{"compound": "ScSnO2F", "space_group": "P4mm", "method": "r2SCAN meta-GGA", "electron density of states mass [m_e]": 0.38, "effective density of conduction states at 300 K [per cm³]": 5.8e+18, "distance to the next conduction band [eV]": 1.26, "hole mass [m_e]": 1.5, "hole density of states mass [m_e]": 3.4, "effective density of valence states at 300 K [per cm³]": 1.6e+20}